First-principles data

Calculations on a Ga-on-N antisite defect (Ga(N)) in hexagonal GaN (charge -1, spin 1/2, about Cs symmetry, nucleus: Ga with 4 Ga at 2.20 to 2.26 Å, part of the defect and with the most spin) with HSE06 hybrid DFT (remark: the isotropic part lacks core polarization) yield a gallium-69 contact hyperfine constant of -70.8 MHz and an anisotropic part (A∥ − a_iso)/2 of the ⁶⁹Ga hyperfine interaction of 137 MHz.

Calculations on a Li-for-Zn substitution (Li(Zn)) in indium gallium zinc oxide (InGaZnO4) in P2/m, no. 10 (Ga and Zn ordered in rows, charge 0, spin 1/2, about C1 symmetry, nucleus: Ga with 5 O at 1.87 to 2.12 Å, 1.91 Å from the atom with the most spin) with r²SCAN on HSE06 geometries (remark: the isotropic part lacks core polarization; in a test radical the isotropic part was over 25% off the all-electron value) yield a gallium-69 contact hyperfine constant of -79.5 MHz and an anisotropic part (A∥ − a_iso)/2 of the ⁶⁹Ga hyperfine interaction of -1.34 MHz.

Calculations on Zn on Ga's site in beta-Ga2O3 in C2/m (charge +1, spin 1, on the Ga site with 4 O at a mean 1.84 Å, about Cs symmetry, nucleus: Ga with 4 O at 1.82 to 1.87 Å, 3.23 Å from the atom with the most spin) with HSE06 hybrid DFT (remark: the isotropic part lacks core polarization) yield a gallium-69 contact hyperfine constant of -29.8 MHz and an anisotropic part (A∥ − a_iso)/2 of the ⁶⁹Ga hyperfine interaction of 0.46 MHz.